Simulation summary

Al₄Cu₄NiCo in #8 (under 3 GPa pressure) was studied in CHGNet 0.3.0 (machine-learned potential), where its volume equals 13.0 Å³ per atom. Ag₂SrGeS₂Se₂ in #1 was studied in GW (G0W0 from HSE06), where its computed smallest direct gap equals 1.359 eV. Mg₂SrSb₂O₈ in #148 was studied in PET-MAD-S 1.6 (machine-learned potential), where its volume equals 13.3 Å³ per atom. Within TPSS, alpha-mercury sulfide (under 1 GPa pressure) is found to have a hole mass (harmonic mean over directions) of 1.148 m_e. C₄H₉P₇ in #11 was studied in HSE06+D3(BJ), where its computed band gap equals 2.12 eV. Within AK13, Cd2Al2S2Se3 in P-3m1 is found to have a computed smallest direct gap of 2.083 eV. Within PBEsol, Sn₂Ba₄SO₇ in #12 is found to have a volume of 18.0 Å³ per atom. Co₂Cr in #8 (under 4 GPa pressure) was studied in r2SCAN (remark: doubtful), where its density of states within about 0.2 eV of the Fermi level equals 1.010 states/eV per atom, its spin polarisation near the Fermi level equals -14.20 % and its largest spin moment on one atom equals 1.353 μB. Within PBEsol, Ag₂InSb in #123 is found to have a formation energy of 0.16 eV per atom. Within PBEsol, WMoRb₂Cl₁₂ in #166 is found to have a computed band gap of 0.00 eV. C₁₄H₁₀N₂ in #14 (under 0.5 GPa pressure) was studied in r²SCAN+D3(BJ), where its computed smallest direct gap equals 2.729 eV. Within PBEsol, CaCr2In4 in I4/mmm (remark: not the ground state) is found to have a formation energy of 0.12 eV per atom. Within WC, Co₃Nb in #225 (constrained to the NbCu₃ lattice) is found to have a magnetic moment of 0.99 μB per atom. In experiments on unstrained Co3Nb (C15, Fd-3m), the saturation moment per atom is 0.128 μB. Within MACE-MPA-0 (machine-learned potential), Hf2TiNi4Ge4 in Immm is found to have a shear modulus (Hill average) of 81.00 GPa, a Young's modulus (Hill average) of 208.0 GPa, a Poisson's ratio (Hill average) of 0.284, a longitudinal speed of sound in a polycrystal of 5.295 km/s, a transverse speed of sound in a polycrystal of 2.910 km/s and an elastic Debye temperature of 394.4 K. Mg3Cd2ZnS6 in P3m1 was studied in PBEsol, where its elastic constant C13 equals 44.60 GPa, its elastic constant C33 equals 97.56 GPa, its elastic constant C44 equals 16.81 GPa, its Poisson's ratio (Hill average) equals 0.360, its longitudinal speed of sound in a polycrystal equals 5.064 km/s and its transverse speed of sound in a polycrystal equals 2.371 km/s. VAg₃Sc₃Te₈ in #166 was studied in PBEsol, where its magnetic moment equals 0.11 μB per atom.